[PBEsol (partly with r2SCAN force constants) + T-matrix and Boltzmann transport] rhombohedral GaInZnO₄ (R3m), cerium on the gallium site (Ce_Ga), orientationally averaged, ordered configuration, 1×10²⁰ cm⁻³ defects in the +1 charge state, without scattering by free carriers (remark: the same calculation in r2SCAN missed its lab check on dopants that give free carriers; the defect's scattering is probably a little low; the real, disordered material conducts heat much less well): kL (T = 200 K) = 29.1 W/m·K, kL (T = 400 K) = 13.4 W/m·K, kL (T = 600 K) = 8.84 W/m·K
[PBEsol (partly with r2SCAN force constants) + T-matrix and Boltzmann transport] diamond cubic Si (Fd3̄m), rhodium on a lattice site (Rh_Si), uncharged, spin moment 1 μB per defect, 1e20 defects per cm³ (remark: the same calculation in r2SCAN missed its lab check; leaves out scattering by the defect's spin or reorientation; rough, as its electronic state depends on the k-points): kL (T = 200 K) = 58.9 W/m·K, kL (T = 400 K) = 35.9 W/m·K, kL (T = 600 K) = 26.4 W/m·K